First-principles data

Crystal, Symmetry, Case, Theory, Remark, ¹¹⁹Sn isotropic hyperfine parameter [MHz], ¹¹⁹Sn dipolar hyperfine coupling T (A∥ = a_iso + 2T) [MHz]
cassiterite (tin dioxide), -, "zinc substituting for tin, charge 0, spin 1, about C2v symmetry, nucleus: Sn with 6 O at 2.01 to 2.08 Å, 4.71 Å from the atom with the most spin, mean of 2 alike", r2SCAN on HSE06 geometries, "a lower, rearranged state exists; the isotropic part lacks core polarization", 11.0, 0.18
m-hafnium oxide, -, "tin substituting for hafnium complexed with silicon substituting for hafnium, charge -1, spin 1/2, about C1 symmetry, nucleus: Sn with 6 O at 2.05 to 2.44 Å, part of the defect and with the most spin", r2SCAN on HSE06 geometries, this charge is never the stable one; the isotropic part lacks core polarization, -23015, -119
monoclinic zirconia, P2_1/c, "tin substituting for zirconium, charge -1, spin 1/2, about C1 symmetry, nucleus: Sn with 6 O at 2.07 to 2.37 Å, part of the defect and with the most spin", r2SCAN on HSE06 geometries, this charge is never the stable one; the isotropic part lacks core polarization, -25424, -61.0
silicon-I, -, "substitutional tin dopant complexed with a substitutional platinum dopant, charge -1, spin 1/2, about C1 symmetry, nucleus: Sn with 3 Si at 2.55 to 2.56 Å and 1 Pt at 2.56 Å, part of the defect, 2.56 Å from the atom with the most spin", PBEsol on HSE06 geometries, not a gapped ground state in this method; sensitive to the k-mesh; the isotropic part lacks core polarization, 25.8, 0.29
hexagonal gallium nitride, -, "tin substituting for gallium complexed with manganese substituting for gallium, charge 0, spin 5/2, about C1 symmetry, nucleus: Sn with 4 N at 2.00 to 2.05 Å, part of the defect, 3.24 Å from the atom with the most spin", DD-PBE0 on HSE06 geometries, the isotropic part lacks core polarization, -28.4, -1.10